compound; space group; method; surface energy γ [J m-2]; experiment
orthorhombic TiGe2O6(100); Pnnm, #58; r2SCAN; 1.0; -
monoclinic CuSrLi(201); C2/m, #12; r2SCAN; 0.4; -
hexagonal calcia(10-12); P6_3/mmc, #194; r2SCAN; 1.2; CaO (Fm-3m): mean surface energy 1.31 J/m² (296 K, total surface energy, heat of solution)
orthorhombic bismuth metasilicate(010); Cmc2_1, #36; r2SCAN; 0.7; -